| crystal | symmetry | functional | result |
|---|---|---|---|
| Ti₅VS₁₀ | P-1 | DFT (r2SCAN) | relative change in magnetic moment per unit volumetric strain, (dM/M)/(dV/V) 4.04; bulk modulus 54.3 GPa |
| K₃NaTl₂Br₆ | C2/m | r²SCAN+rVV10 | sodium electric field gradient (V_zz) -0.041 ×10²¹ V/m²; quadrupole asymmetry parameter for sodium 0.16; Na quadrupolar coupling constant C_Q (absolute value) 0.102 MHz; highest NQR transition frequency for Na 0.051 MHz; thallium electric field gradient (V_zz) 1.66 ×10²¹ V/m²; quadrupole asymmetry parameter for thallium 0.08 |